[optB88-vdW] WMoSi4(100) (Cmmm), 11.4-Å-thick slab: work function = 4.47 eV
[DFT-PBEsol] HfWO5 (Pm), neutral W self-interstitial, 28-atom host supercell, chemical potentials taken from the elemental phases: formation energy = 1.90 eV
[MACE-MPA-0 (machine-learned potential)] In2PSb (R3m), Ge substituting for In (next to 3 P and 1 Sb), 1 in 14: substitution energy = 1.00 eV
[DFT (r2SCAN)] Si2CGe (P3m1), B-on-C substitution (site 2 of 2), doped with 25% boron: density of states within about 0.4 eV of the Fermi level = 0.131 states/eV per atom